DFT results

## PbAlBrCl4 [C2/m, No. 12]
r2SCAN+rVV10 results
average QTAIM atomic volume of Pb: 25.3 Å3
average QTAIM atomic volume of Al: 4.6 Å3
average QTAIM atomic volume of Br: 40.7 Å3
average QTAIM atomic volume of Cl: 35.6 Å3

## La4RhGa3 [Pmm2, No. 25]
DFT (r2SCAN) results
average QTAIM atomic volume of La: 25.8 Å3
average QTAIM atomic volume of Rh: 27.6 Å3
average QTAIM atomic volume of Ga: 27.5 Å3